| Crystal | Case | Theory | Remark | Result |
|---|---|---|---|---|
| amorphous SiO2 with 4.1 OH per nm² | reaction O-H* + Si3H8 → O-SiH2(SiH3)* + SiH4 (first ligand exchange), 1.45 nm² cell | r²SCAN+rVV10 | this method missed its lab check on barriers; one patch of a glass that a learned potential made | barrier height ΔE‡ referenced to the adsorbed reactant state 1.86 eV; ETS relative to the separated reactants 1.19 eV; reverse activation barrier Ea,r with respect to the adsorbed products 2.45 eV; overall barrier Eb (biggest climb from any state to a downstream state, up to and including desorption) 1.86 eV |
| Cl-terminated Si(111) (one Cl per surface Si atom) | etch step (*Si)3SiCl + H2O(g) → (*Si)2SiCl(OH) + *SiH (H2O breaking the Si-Si back bond), lateral cell size: 1.15 nm² | HSE06-D3(BJ)//r²SCAN+rVV10 | r2SCAN+rVV10 missed its lab check on barriers | ΔE‡ relative to the adsorbed reactants 2.37 eV; barrier height relative to the separated reactants 2.26 eV; energy barrier for the reverse reaction 1.70 eV; overall barrier height (largest energy of any state relative to any preceding state) 2.37 eV |